DFT results

We ran HSE06+D3(BJ) on C4O6 (space group No. 14) (at a pressure of 2 GPa) (remark: without LO-TO splitting) and found that its top optical phonon is 1961 cm⁻¹.
When BaWF6 (space group No. 225) ([001] axis strained uniaxially by +1%) is calculated with vdW-DF3-opt1, the energy relative to the unstrained cell is 0.805 meV/atom and the uniaxial stress, positive in tension is 1.085 GPa.
We ran GAM on SnSiO4 (space group I-4) (+1.5% biaxial strain in the (001) plane) and found that its energy relative to the unstrained cell is 0.347 meV/atom and its mean in-plane stress, positive in tension is 0.455 GPa.
When AlBiCl6 (space group No. 149) is calculated with SevenNet-0+D3(BJ) (machine-learned potential) (remark: without LO-TO splitting), the top optical phonon is 349 cm⁻¹.